Simulation summary

DFT (r2SCAN) predicts that the (31-40) facet of calcium platinum arsenide (Ca2Pt6As3) (P-62m) has a surface energy of 1.01 J/m^2.

DFT (r2SCAN) predicts that K3Ta(O2)4 (I-42m) has a total magnetic moment per atom of 0.00 μB per atom.

r²SCAN+rVV10 predicts that the (110) surface of Ga2TeS2 (I41md) has a surface energy of 0.66 J/m^2.

r²SCAN+rVV10 predicts that NaAlP2S6 (Fdd2) has a modulus of rigidity of 14 GPa and a modulus of elasticity in tension of 36 GPa.